Simulation summary

According to LDA, the (11$\bar{2}$0) surface plane of InCu$_2$Ba (R$\bar{3}$m) (9.0 Å film) has a WF of 3.4 eV.

At the LDA level, P substituting for S in Y5Se5S2 (C2/m) (1 in 6) shows an electronic DOS in a window of about ±0.4 eV centered on the Fermi energy of 0.150 states/eV per atom.

At the N12 level, the (010) surface of CsRbAu2 (Amm2) (12.3 Å film) shows an electron affinity χ of 2.1 eV.

At the HISS level, CaCsAt$_3$ (P6$_3$/mmc) shows a theoretical widest band gap in the vicinity of the Fermi level of 3.861 eV and a theoretical energy gap between occupied and unoccupied states of 3.861 eV.